Calculated properties

1. a-SiO₂ terminated by OH at an areal density of 4.1 nm⁻², band of the antisymmetric deformation of CH3 bonded to N (2 modes per cell) at the reacting site after the step O-H* + (O)2Hf(NEtMe)2* → (O)3Hf(NEtMe)* + HNEtMe (earlier: Hf(NEtMe)4 binds at O-H and loses NEtMe as HNEtMe, then the grafted group loses NEtMe as HNEtMe to another O-H), 1.5 nm² surface cell: r2SCAN+rVV10 (remark: one small patch, and a learned potential made the glass; the product may have lower forms) share of the named motion in the band 72 %